Simulation summary

[scalar-relativistic CCSD(T)] an isolated pair of neutral Cu and Ba atoms, lowest electronic state found, relative to the separate atoms (remark: not checked against measurements; less sure, as one determinant describes the pair poorly): E_int at R = 1.2 Å = 64.72 eV, E_int at R = 1.3 Å = 41.99 eV, E_int at R = 1.4 Å = 27.35 eV, E_int at R = 1.5 Å = 17.79 eV, E_int at R = 1.6 Å = 11.54 eV, E_int at R = 1.8 Å = 4.778 eV
[HSE06 ΔSCF on r2SCAN geometries] diamond cubic Si (space group Fd-3m), Pt on Si's site, charge 0, atom: Si with 1 Pt at 2.34 Å and 3 Si at 2.34 to 2.39 Å, 2.3 Å from the defect (remark: such values missed their lab check; the ground state's spin is unsure; one k-point can split like atoms by about 0.3 eV; the frozen core may make Si's shifts 10 to 20% too large): Si 2p core-electron binding energy shift (ΔCEBE) relative to the pristine lattice = 0.21 eV
[transition-state theory on rev-vdW-DF2//r2SCAN+rVV10 (no better than guessing on published processes)] clean Ru(0001) vs. amorphous SiO2 with 4.1 OH/nm², initial uptake of (ethylcyclopentadienyl)(pyrrolyl)ruthenium after the inhibitor aniline (100 Pa; a full layer wherever it stays), precursor gas at 10 Pa (remark: this method missed its lab check on sticking probabilities; first steps on ideal surfaces, not a film's selectivity; one patch of a glass that a learned potential made; the slab has a lower form; this approach missed its lab check on selectivity; uptake on Ru(0001) may be too high; uptake on SiO2 is rough): lg of the substrate-to-substrate uptake rate ratio, Ru(0001) divided by SiO2, T = 250 °C = 5.6, lg of the substrate-to-substrate uptake rate ratio, Ru(0001) divided by SiO2, T = 350 °C = 4.8
[r2SCAN ΔSCF on HSE06 geometries] amorphous InGaZnO4 with an amorphous Al2O3 overlayer, O atom (bonded to 3 Al at 1.75 to 2.02 Å; 2.8 Å from the defect's centre; 3.1 Å into the amorphous Al2O3 from the interface) at an O vacancy (charge 0; 2.0 Å into the amorphous Al2O3 from the interface) in a stack (remark: atoms' shifts narrowly missed their lab check; one small model of the interface; includes a wider rearrangement of the stack; not converged with the cell's size): O 1s binding energy shift with respect to the same atom without the defect = 0.19 eV
[LAK on r2SCAN geometries] amorphous In-Ga-Zn oxide (In:Ga:Zn = 1:1:4), Zn atom (bonded to 4 O at 1.95 to 2.04 Å), defect-free, quenched sample 3 (remark: such values missed their lab check; a learned potential made the glass): ⁶⁷Zn quadrupolar coupling constant C_Q = -17.3 MHz
[detailed balance with unit sticking on rev-vdW-DF2] RuF4 adsorbed on Ru(0001) (remark: this method missed its lab check on binding energies; some starts fell apart, so it may be short-lived): log10 k_des (s⁻¹) at 200 °C = -24.4, log10 k_des (s⁻¹) at 300 °C = -17.0, log10 k_des (s⁻¹) at 400 °C = -11.8
[rev-vdW-DF2 + harmonic transition-state theory] Cl diffusion into the Si-terminated NiSi2(111) surface, 2.0 Cl atoms/nm², from the lowest-energy site within 2.58 Å below the surface to the lowest-energy site at a depth of 2.58–5.16 Å (remark: not checked against measurements; a host atom moved far off its site; metastable, as a structure with a displaced host atom lies over 1 eV lower; a whole plane shifted sideways, so it may depend on the slab's size): lg(k/s⁻¹) at 200 °C = 2.0, lg(k/s⁻¹) at 300 °C = 3.9, lg(k/s⁻¹) at 400 °C = 5.2
[ωB97M-V without VV10//ωB97X-D3(BJ)] gaseous Mg(tBu)Cl, name: (tert-butyl)chloromagnesium (remark: not checked against measurements): mean static electronic polarizability ⟨α⟩ = 13.9 Å^3
[ωB97M-V/SMD//B3LYP-D4] Si–N bond cleavage by aqueous H2PO4⁻ in the silicon nitride cluster model Si(OH)3-NH2, microsolvated by 3 extra waters, 1 mol/L etchant, associative route (remark: this method missed its lab check; ωB97M-V's Si-N barriers are far below those from measured etch rates): gas-phase electronic contribution to the activation free energy at 25 °C = 62.5 kJ mol⁻¹, solvation contribution to the Gibbs free energy of activation (implicit solvent, 25 °C) = -33.4 kJ mol⁻¹, zero-point component ΔE_ZPE of the Gibbs activation energy at 25 °C = -4.7 kJ mol⁻¹, thermal enthalpy component of the free energy barrier at 25 °C = -0.6 kJ mol⁻¹, entropy correction (-TΔS) to the Gibbs activation energy at 25 °C = 2.9 kJ mol⁻¹
[ωB97M-V/SMD//B3LYP-D4] second intermediate in the aqueous cleavage of the Si-N bond of Si(NH2)2F-NHSiH3 (a cluster model of silicon nitride) by water (helped by H2PO4⁻), 3 further explicit waters, etchant at 1 mol/L, associative path; at this point: adduct: Wiberg bond order between the central Si and the leaving N = 0.80, charge of the central Si in Knizia's intrinsic atomic orbital scheme = 1.82 e, intrinsic atomic orbital (IAO) charge of the departing nitrogen = -1.18 e, Wiberg bond order of the new Si–O bond = 0.45
[PBEsol + Landauer transport] Sn_Al substitution at the Σ3 (112)[1-10] STGB in CsCl-type RuAl, solute concentration per unit boundary area: 2.29 nm⁻² (remark: the same calculation in r2SCAN missed its lab check on pure metals' clean boundaries; may not be converged): solute-induced increase in specific grain boundary resistance = -0.016 fΩ m², RA = 0.606 fΩ m², average electron reflection coefficient = 45.3 %, area-normalized Landauer conductance = 0.7481 ×10¹⁵ S/m²
[DFT-HSE06] vanadium on Mo's site beside a vacancy of Se in free-standing monolayer 2H-MoSe2 (remark: a hybrid suits the metal reservoir poorly; a lower bound, as the guest's own compounds aren't counted; not checked against measurements): formation energy of the neutral defect under Mo-rich conditions, with μ_V referenced to bcc V = 1.55 eV, formation energy of the neutral defect under Se-rich conditions, with μ_V referenced to bcc V = 0.40 eV
[DFT-r2SCAN] the asymmetric 52.2° grain boundary (5 -11 3)/(-5 -9 7) (Σ31) in fcc Al (remark: not checked against measurements; sensitive to the k-points): GBE = 0.59 J/m2
[r2SCAN on HSE06 geometries] HfZrO4 (space group Pc), La on Hf's site, polar orthorhombic phase, Hf and Zr in alternate (001) planes, charge +2, spin 3/2, about C1 symmetry, nucleus: Hf with 7 O at 2.01 to 2.20 Å, 2.19 Å from the atom with the most spin (remark: a lower, rearranged state exists; the defect's images may have set the spin's place; the isotropic part lacks core polarization): ¹⁷⁷Hf Fermi contact hyperfine interaction = -10.1 MHz, ¹⁷⁷Hf anisotropic hyperfine parameter b (A∥ = a + 2b) = -0.23 MHz
[r2SCAN+rVV10] bulk MgCl2 (space group R-3m), etch reaction MgCl2(s) + CH4(g) → MgCl(CH3)(g) + HCl(g): overall energy of reaction per atom etched = 4.96 eV
[LAK on r2SCAN geometries] amorphous oxide with a metal composition of In:Ga:Zn = 4:2:3, O atom (bonded to 2 In and 2 Zn; 3.76 Å from the defect) at an O vacancy holding two H (charge +2; as one H on metal and a hydroxyl; the missing O was bonded to 3 In and 1 Zn; nearest metals In at 2.0 Å, Zn at 2.1 Å, In at 2.3 Å, In at 2.7 Å and Ga at 3.1 Å) (remark: such values missed their lab check; a learned potential made the glass): electric quadrupole coupling constant C_Q of the O-17 nucleus = -2.69 MHz
[LAK on r2SCAN geometries] amorphous oxide with a metal composition of In:Ga:Zn = 5:1:3, In atom (bonded to 6 O at 2.14 to 2.27 Å), pristine structure from quench run 4 (remark: such values missed their lab check, which had only other elements; a learned potential made the glass): QCC C_Q for In-115 = 65 MHz
[rev-vdW-DF2] the reaction SiClCH3* → CH3* + SiCl* on Cu(111) (remark: this method missed its lab check): forward activation barrier from the adsorbed reactant = 1.22 eV
[LAK on r2SCAN geometries] amorphous oxide with a metal composition of In:Ga:Zn = 2:2:1, O atom (bonded to 1 In and 2 Ga; 3.86 Å from the defect) at interstitial H (charge -1; as H on metal; nearest metals In at 1.7 Å, Ga at 2.5 Å, Ga at 2.6 Å, Zn at 3.2 Å and Ga at 3.3 Å) (remark: such values missed their lab check; a learned potential made the glass; usually not the lowest form at this charge; includes a lasting rearrangement of the glass): electric quadrupole coupling constant C_Q of the O-17 nucleus = 4.36 MHz
[CCSD(T)//ωB97X-D3(BJ)] removal of one chlorine atom from an isolated BCl2Br molecule to leave BClBr (remark: not checked against measurements): BDE at 0 K = 5.01 eV
[DFT-PBEsol] RP Sr2TiO4, (001) film clamped to the lattice of SrVO3, space group I4/mmm, the ideal Ruddlesden-Popper cell's axes a ≤ b (remark: the same calculation in PBEsol on the r2SCAN+rVV10 structure missed its lab check): high-frequency dielectric constant along a = 5.18, high-frequency dielectric constant along b = 5.18, optical-frequency dielectric constant for E ∥ c = 4.80
[DD-RSH-CAM] cubic Sc2O3 (space group Ia-3), F_{i}: shortest F–Sc bond length, q = -1 = 2.16 Å
[r2SCAN molecular dynamics] initially bare TiN(100), then modified (added F: 16.8 per nm²), recoil ejection of F from the surface, kick along the outward normal to the F atom, which has 1 F-Ti bond to the surface and is outermost, 0.71 nm² cell at 0 K, one trajectory after a recoil of 6.123 eV (remark: the fragment may still share charge with the slab where its flight was stopped): restoring force F acting on the recoiling F atom at 7.14 fs = 3.56 eV/Å, restoring force F acting on the recoiling F atom at 15.72 fs = 2.55 eV/Å, restoring force F acting on the recoiling F atom at 24.42 fs = 1.60 eV/Å, restoring force F acting on the recoiling F atom at 36.8 fs = 0.59 eV/Å, restoring force F acting on the recoiling F atom at 50.74 fs = 0.21 eV/Å
[r2SCAN ΔSCF] zinc-blende InP (space group F-43m), Si on In's site, charge +1, atom: In with 4 P at 2.55 to 2.63 Å, 4.1 Å from the defect (remark: such values missed their lab check, which had only other elements; one k-point can split like atoms by about 0.3 eV): In 3d core-electron binding energy shift (ΔCEBE) relative to the pristine lattice = 0.30 eV, initial-state In 3d binding-energy shift with respect to the pristine crystal = 0.30 eV, ΔE_B(In 3d) due to final-state effects (vs. the pristine host) = 0.00 eV
[DFT-r2SCAN] Ni3Si (space group Pm-3m), C at a vacancy trap on the Ni sublattice, nearest neighbors of C: 5 Ni: C LVM energy (lowest of 3 modes, fixed host) = 58 meV, second-lowest of the three local vibrational mode energies of C (host atoms fixed) = 101 meV, highest vibrational mode energy ħω of C (host atoms fixed) = 101 meV
[DFT-r2SCAN] amorphous In2O3 (a-In2O3), In atom (bonded to 6 O; to 4 O without the defect; 2.75 Å from the defect) at interstitial H (charge -1; as a hydroxyl; nearest metals In at 2.6 Å, In at 2.6 Å, In at 2.8 Å, In at 2.9 Å and In at 3.0 Å) (remark: not checked against measurements; a learned potential made the glass; it may ionize in a larger cell; metals trap two of the electrons, and in HSE06 such forms are almost never as stable as charge +1; includes a lasting rearrangement of the glass; without the cell's charged background, about 0.2 eV higher per unit of positive charge; with the core hole its sign may differ): initial-state chemical shift of the In 1s binding energy from its mean in the defect-free film = 0.29 eV, In 1s binding energy shift in the initial-state approximation, relative to the same atom without the defect = -0.07 eV
[DFT-r2SCAN] Ag (space group Fm-3m), substitutional O (O_Ag) in the off-centre configuration: Ω_rel (supercell size: 216 sites) = -2.8 Å^3, shortest defect–Ag distance = 2.30 Å, off-center displacement of the O defect atom = 1.05 Å, net atomic charge of the O defect atom from Bader analysis = -0.98 e
[CCSD(T)//ωB97X-D3(BJ)] the gas-phase dissociative ionization e⁻ + TeMeBr → TeMe + Br⁺ + 2 e⁻ (remark: not checked against measurements): thermochemical threshold at 0 K = 13.79 eV
[r2SCAN+rVV10//rev-vdW-DF2] reaction Co(iPr-dad)2(g) + Al(CH3)3(g) → CoAl(s) + 5 CH3CCH(g) + 4 HCN(g) + 17/2 H2(g), iPr-dad: 1,4-diisopropyl-1,4-diazabutadiene (remark: this method missed its lab check, putting depositions too far uphill): electronic energy of reaction = 19.78 eV, Gibbs free energy change at 200 °C for gaseous reactants and products each at 1 bar = 6.65 eV, Gibbs free energy change at 300 °C for gaseous reactants and products each at 1 bar = 4.41 eV, Gibbs free energy change at 400 °C for gaseous reactants and products each at 1 bar = 2.17 eV
[optB88-vdW//rev-vdW-DF2] Al(CH3)2Cl* dissociation into Al(CH3)Cl* and CH3* on Ni(111) (remark: this method puts whole depositions too far uphill; a bond is so stretched that an adsorbate may be little more than its pieces; a pose with a barely broken bond is lower): ΔE_rxn (species adsorbed separately) = -0.44 eV
[RPBE//rev-vdW-DF2] MoO2(CH3)Br* dissociation into MoO2Br* and CH3* on Mo(110) (remark: this method puts whole depositions too far uphill): ΔE_rxn (species adsorbed separately) = -0.32 eV
[r2SCAN+rVV10] 3-layer stack of BN in Ab Bc Cb stacking, bottom-up stacking notation, uppercase anions: a (fixed at the monolayer value) = 2.498 Å